Computed values

Q: What does HSE06 ΔSCF on r2SCAN+rVV10 geometries give for a surface Zr atom (bonded to 6 O, and to Cl of the adsorbate; 1.6 Å below the adsorbate-free surface's top heavy atom) beside the adsorbed product of the step O-H* + TaCl5 → O-TaCl4* + HCl on hydroxylated m-ZrO2(-111) at a bridging OH coverage of 4.5 nm⁻² (coverage 0.75 × 10¹⁴ cm⁻²) (remark: its lab check passed, but had no case like this; its calibration, in a metal, may not carry over; the product may have lower forms; less sure for a transition metal in a compound)?
A: The BE(Zr 3d5/2) relative to E_vac of the surface prior to adsorption (single-line experimental calibration) is 185.92 eV.